DFT results

HfO2(001) (monoclinic, hydroxylated, bridging OH at 7.6 nm⁻²), surface Hf atom (bonded to 6 O, and to Cl of the adsorbate; 1.1 Å below the adsorbate-free surface's top heavy atom) beside the adsorbed product of the step O-H* + AlCl3 → O-AlCl2* + HCl, coverage 0.95 × 10¹⁴ cm⁻²
functional: HSE06 ΔSCF on r2SCAN+rVV10 geometries
remark: its lab check passed, but had no case like this; the product may have lower forms; less sure for a transition metal in a compound
Hf 4f7/2 binding energy shift relative to the substrate peak: 0.02 eV